{"formula": "Au3 Sb2", "sg": "R3̄m, #166", "case": "Ga_Sb, 1 in 14", "xc": "OFR2", "density of states within about 0.4 eV of the Fermi energy [states/eV per atom]": 0.441}
{"formula": "Cu3 Ni4 Zn1", "sg": "I4/mmm, #139", "xc": "BEEF-vdW", "density of states within about 0.4 eV of the Fermi energy [states/eV per atom]": 1.300}
{"formula": "C3 N4 Zr7", "sg": "C2/m, #12", "case": "neutral Va_Zr (site 1 of 4), 42-atom cell", "xc": "r²SCAN+SOC", "density of states within about 0.4 eV of the Fermi energy [states/eV per atom]": 0.232}
{"formula": "Nb2CSi", "sg": "P63/mmc", "xc": "HSE06", "density of states within about 0.4 eV of the Fermi energy [states/eV per atom]": 0.286}
{"formula": "Al3 Mo1 Sc2", "sg": "R3̄m, #166", "xc": "rev-vdW-DF2", "density of states within about 0.4 eV of the Fermi energy [states/eV per atom]": 0.759}
{"formula": "Ga2 In5 Sn4", "sg": "C2/m, #12", "xc": "WC", "density of states within about 0.4 eV of the Fermi energy [states/eV per atom]": 0.456}
{"formula": "Au7CuAl2", "sg": "I4/mmm", "case": "neutral Cu-on-Au antisite (11-fold site), 30-atom cell", "xc": "vdW-DF-cx", "density of states within about 0.4 eV of the Fermi energy [states/eV per atom]": 0.310}
{"formula": "Ge2 Hf1 Ta2", "sg": "P4/mbm, #127", "xc": "AM05", "density of states within about 0.4 eV of the Fermi energy [states/eV per atom]": 0.346}
{"formula": "Ni2 Si2 Zr1", "sg": "I4/mmm, #139", "case": "Ga_Si, 25% Ga", "xc": "HSE06", "density of states within about 0.4 eV of the Fermi energy [states/eV per atom]": 0.442}
{"formula": "Fe2 Pt1", "sg": "Fd3̄m, #227", "case": "Co_Pt, 1 in 8", "xc": "r2SCAN", "density of states within about 0.4 eV of the Fermi energy [states/eV per atom]": 0.526, "near-EF spin polarization [%]": -51.39, "M_tot per cell [μB]": 48.82, "maximum site-projected spin moment [μB]": 2.842}
{"formula": "Al1 Nb1 Ni2", "sg": "P4/mmm, #123", "case": "Au_Ni, 5% Au", "xc": "r²SCAN+SOC", "density of states within about 0.4 eV of the Fermi energy [states/eV per atom]": 0.670}
{"formula": "Mg3Sc6O", "sg": "R-3m", "case": "neutral Sc vacancy (site 2 of 2), 40-atom cell", "xc": "v2-sregTM", "density of states within about 0.4 eV of the Fermi energy [states/eV per atom]": 1.242}